DFT results

| Formula | Symmetry | Functional | Remark | Energy of mixing from Sr2Sb2O2S3 and Sr2Bi2O2S3 in the C2/m structure [meV/atom] |
|---|---|---|---|---|
| Sr2BiSbO2S3 | Cm | BLYP | doubtful: it includes the strain energy of another functional's geometry | -0.253 |